Computed values

* a-InZnO (In:Zn = 2:1), In atom (bonded to 6 O; 3.60 Å from the defect) at an O vacancy (charge 0; the missing O was bonded to 2 In and 1 Zn; nearest metals In at 1.5 Å, In at 1.9 Å, Zn at 2.1 Å, Zn at 3.6 Å and In at 3.6 Å): r²SCAN (remark: not checked against measurements; a learned potential made the glass; includes a lasting rearrangement of the glass; with the core hole its sign may differ) In 1s BE shift (initial state only) vs. mean In BE of the defect-free film 0.19 eV, initial-state In 1s core-level binding energy shift relative to the same atom in the defect-free structure -0.10 eV
* In<sub>2</sub>O<sub>3</sub> in the amorphous phase, In atom (bonded to 5 O; 3.90 Å from the defect) at interstitial H (charge +1; as a hydroxyl; nearest metals In at 2.4 Å, In at 2.4 Å, In at 2.5 Å, In at 2.7 Å and In at 3.5 Å): r²SCAN (remark: not checked against measurements; a learned potential made the glass; the structure isn't a minimum in HSE06; without the cell's charged background, about 0.2 eV higher per unit of positive charge; with the core hole its sign may differ) In 1s BE shift (initial state only) vs. mean In BE of the defect-free film 0.15 eV, initial-state In 1s core-level binding energy shift relative to the same atom in the defect-free structure -0.04 eV
* a-InGaO (In:Ga = 1:1), In atom (bonded to 6 O; 3.18 Å from the defect) at interstitial H (charge -1; as H on metal; nearest metals In at 1.8 Å, In at 2.1 Å, Ga at 2.7 Å, In at 3.2 Å and Ga at 3.4 Å): r²SCAN (remark: not checked against measurements; a learned potential made the glass; usually not the lowest form at this charge; includes a lasting rearrangement of the glass; without the cell's charged background, about 0.2 eV higher per unit of positive charge; with the core hole its sign may differ) In 1s BE shift (initial state only) vs. mean In BE of the defect-free film -0.13 eV, initial-state In 1s core-level binding energy shift relative to the same atom in the defect-free structure 0.18 eV
* amorphous In-Ga oxide (In:Ga = 2:1), In atom (bonded to 5 O; to 6 O without the defect; 2.54 Å from the defect) at an O vacancy holding one H (charge +1; as H on metal; the missing O was bonded to 4 In; nearest metals In at 2.1 Å, In at 2.1 Å, In at 2.4 Å, In at 2.5 Å and Ga at 3.4 Å): r²SCAN (remark: not checked against measurements; a learned potential made the glass; without the cell's charged background, about 0.2 eV higher per unit of positive charge; with the core hole its sign may differ) In 1s BE shift (initial state only) vs. mean In BE of the defect-free film 0.13 eV, initial-state In 1s core-level binding energy shift relative to the same atom in the defect-free structure 0.20 eV